Computed values

Crystal & Symmetry & System & Method & Result \\
\hline
Y$_4$Si$_3$GeO$_{14}$ & No. 4 & - & DFT (PBEsol) & electron effective mass 0.59 electron masses \\
HfZr$_2$PtTe$_8$ & No. 156 & neutral zirconium-site vacancy (VZr) (site 1 of 2), 36 atoms/cell & r2SCAN+D3(BJ) & mean outward shift of the defect site's first shell of neighbours -0.066 Å; largest shift of a host atom 0.278 Å \\
MgMnF$_4$ & No. 15 & - & PBEsol+DMFT & largest lasting moment of a d shell in the paramagnet 4.927 μB; largest instantaneous moment of a d shell 4.934 μB \\
BaCuBiTe$_3$ & No. 2 & substitutional titanium impurity at the bismuth site (TiBi), 1 in every 6 substituted & DFT (r2SCAN) & lattice constant a 4.449 Å; lattice constant b 9.492 Å; lattice constant c 9.779 Å; mean distance from the doped site to its 6 nearest neighbours 2.915 Å; change in volume per atom -2.031 % \\